First-principles data

TaPt5 (P-62m) by r2SCAN → enthalpy of formation -0.50 eV atom⁻¹
orthorhombic Co<sub>3</sub>Ir<sub>3</sub>Al<sub>5</sub>Ge (Cmm2, no. 35) by LDA (remark: doubtful: it includes the strain energy of another functional's geometry) → enthalpy of formation -0.70 eV atom⁻¹
ordered CdSnTe0.5S0.5Se (No. 8) by SevenNet-l3i5 (machine-learned potential) (remark: doubtful: it includes the strain energy of another functional's geometry) → enthalpy of formation -0.38 eV atom⁻¹
Zr2TiWN4 (C2/m) by SevenNet-l3i5 (machine-learned potential) → enthalpy of formation -1.23 eV atom⁻¹